DFT results

According to r2SCAN meta-GGA, AuInGa₄ (C2/m, #12) has a plasma frequency of 6.79 eV, a rms Fermi velocity of 9.71 ×10⁵ m/s, a resistivity times mean free path of 11.1 ×10⁻¹⁶ Ω m², a lowest plasma frequency of 5.46 eV, a highest plasma frequency of 7.74 eV and a resistivity times mean free path along best axis of 8.94 ×10⁻¹⁶ Ω m².

According to r2SCAN meta-GGA, MgRuB2 (Pnma) has a plasma frequency of 2.37 eV, a rms Fermi velocity of 3.17 ×10⁵ m/s, a resistivity times mean free path of 30.4 ×10⁻¹⁶ Ω m², a lowest plasma frequency of 1.55 eV, a highest plasma frequency of 3.09 eV and a resistivity times mean free path along best axis of 19.8 ×10⁻¹⁶ Ω m².